* SrCaAuSb (F-43m): DFT-PBEsol hole effective mass (harmonic mean over directions) 0.095 m_0, Hill shear modulus 24.35 GPa, E_VRH 62.24 GPa, elastic modulus C11 93.10 GPa, elastic modulus C12 23.49 GPa
* ZrV2C2 (Immm): PET-MAD-S 1.6 (machine-learned potential) (remark: without LO-TO splitting) top zone-centre optical mode 648 cm^-1